DFT results

Crystal & System & Theory & Remark & Result \\
\hline
one Ga atom on free-standing monolayer 1H-WSe2 with a vacancy of one W and three of its Se neighbours (cut from the upper face) & at its deepest site & r²SCAN+rVV10 & - & Δz from the sheet mid-plane (positive upward) 0.18 angstrom; atoms-in-molecules (AIM) charge on Ga 0.49 e; Hirshfeld atomic spin moment, Ga 0.02 μ_B; M$_{tot}$ 1 μ_B; nearest-neighbour Ga–Se distance 2.48 angstrom; nearest-neighbour Ga–W distance 2.67 angstrom \\
one Sr atom on free-standing monolayer h-BN with a 21.8° tilt boundary of pentagons and heptagons, with N-N bonds & at the transition state for passing through & r²SCAN+rVV10 & - & Δz from the sheet mid-plane (positive upward) -0.14 angstrom; atoms-in-molecules (AIM) charge on Sr 1.52 e; Hirshfeld atomic spin moment, Sr 0.00 μ_B; M$_{tot}$ 0.0 μ_B; nearest-neighbour Sr–N distance 2.20 angstrom; nearest-neighbour Sr–B distance 2.54 angstrom \\
one Zr atom on free-standing monolayer GaSe with one Se vacancy in the upper face & at its deepest site & r²SCAN+rVV10 & a lower state that displaces an atom of the sheet isn't counted & Δz from the sheet mid-plane (positive upward) 0.17 angstrom; atoms-in-molecules (AIM) charge on Zr 1.31 e; Hirshfeld atomic spin moment, Zr 0.00 μ_B; M$_{tot}$ 0.0 μ_B; nearest-neighbour Zr–Ga distance 2.61 angstrom; nearest-neighbour Zr–Se distance 2.85 angstrom \\
one Se atom on a free-standing h-BN sheet, one layer thick, with a 21.8° tilt boundary of pentagonal and heptagonal rings containing B–B bonds & the relaxed defect's two sides differ, and one is called the upper, where it lands from below & r²SCAN+rVV10 & - & z − z$_{mid}$ (height above the sheet's mid-plane) -2.13 angstrom; partial charge on Se (Bader) -0.71 e; magnetic moment in the PAW sphere of Se 0.00 μ_B; nearest-neighbour Se(guest)–B(sheet) separation 1.99 angstrom; maximum displacement of the membrane atoms 1.60 angstrom; net spin magnetisation 0.00 μ_B \\